Simulation summary

compound & space group & case & method & result & experimental value \\
\hline
Pd$_{3}$Ge on Ag(111) at 285 °C and −2% strain & - & - & PBE & lowest energy of exchange with the subsurface layer -0.10 eV; energy of adsorption of CO on the surface -1.55 eV; metal–CO stretching wavenumber at the top site 390 1/cm; stretching frequency ν(C–O) for top-site CO 2052 1/cm & - \\
AuCa3N & Pm-3m, No. 221 & (310) facet & DFT (PBE) & E$_{surf}$ 0.71 J/m² & - \\
YWN$_{3}$ & R3c, no. 161 & - & DFT (r2SCAN) & D$_{calc}$ 8.55 g/cm³; cohesive energy 6.47 eV atom⁻¹ & - \\
LiPtInSn & F-43m, no. 216 & - & r²SCAN+rVV10 & D$_{calc}$ 10.11 g/cm³; cohesive energy 3.93 eV atom⁻¹; N(E$_{F}$) 0.236 per eV per atom & - \\
Ba3SnO & Imma & - & r²SCAN+rVV10 & D$_{calc}$ 5.65 g/cm³; cohesive energy 4.27 eV atom⁻¹; N(E$_{F}$) 0.022 per eV per atom & - \\
Ir2SiB2 & I4/mmm & (105) surface & DFT (PBE) & E$_{surf}$ 1.30 J/m² & - \\
KMo$_{2}$As$_{2}$ & I4/mmm, no. 139 & spin-restricted & r²SCAN+rVV10 & V/N 21.8 Å^3/atom & - \\
Cu$_{2}$HfBr$_{6}$ & C2/m, no. 12 & - & rev-vdW-DF2 & V/N 27.7 Å^3/atom & - \\
CuSb$_{2}$Se$_{4}$ & P-3m1, no. 164 & - & DFT (PBE) & V/N 26.9 Å^3/atom & - \\
Heusler Co2HfSn & Fm-3m & - & DFT (r2SCAN) & maximum local magnetic moment 1.23 μB; saturation magnetic polarisation J$_{s}$ 0.39 T; absolute value of the spin polarization at E$_{F}$ 100 %; FM stabilisation energy against the most favourable competing order 126 meV per magnetic atom & saturation moment per atom = 0.393 μB (Heusler) \\
MoS2: monolayer MoS2 with 1 Mo and 2 S removed, structure bf73ea & - & - & DFT (r2SCAN) & energy change from the start -0.71 eV & - \\
Zr$_{2}$Ga$_{3}$ & Fdd2, no. 43 & - & DFT (r2SCAN) & K$_{0}$ 122 GPa & - \\